Simulation summary

formula & symmetry & method & result \\
\hline
Cs$_2$Li$_2$TiS$_4$ & P4$_2$/mcm & r2SCAN+rVV10 & elastic constant (C11) 51.0 GPa; elastic constant (C12) 9.1 GPa; elastic constant (C13) 14.5 GPa; elastic constant (C33) 35.6 GPa; elastic constant (C44) 13.5 GPa; elastic constant (C66) 13.9 GPa \\
Ca$_2$N$_2$F & C2/c & DFT (r2SCAN) & elastic constant (C46) -0.7 GPa \\